Computed values

Calculations on a 6-atom rhenium cluster supported on monolayer HfS$_2$ in the 1T phase (most stable structure that is 3D or stands on the surface) with r2SCAN+rVV10 (remark: the program warned about an electronic state) yield a shortest Re-Re distance within the cluster of 2.43 Å, a shortest distance to a surface S atom of 2.38 Å, a net Bader charge on the cluster of 1.58 e, a net Hirshfeld spin moment on the cluster of 1.5 μB and an adhesion energy against the free cluster frozen in this shape (positive if bound) of 6.70 eV.